DFT results

rev-vdW-DF2 predicts that an adlayer of CH3C on Mo(111) (1.2 nm² cell) has a Φ(θ = 8.3 nm⁻²) of 3.18 eV and a layer-averaged Bader charge of the adsorbates at a surface density of 8.3 nm⁻² of -0.92 e.
r2SCAN gives a self-supporting film (orientation (001), thickness 0.64 nm) of TiSi2 (Fddd, orthorhombic) (thickness of 3 atomic layers, top surface covered by an ordered layer of adsorbed oxygen at 5.1 atoms nm⁻², lattice parameters ordered a < b < c) (remark: this method missed its lab check on elements' work functions) a (Φ_top + Φ_bottom)/2 of 4.34 eV.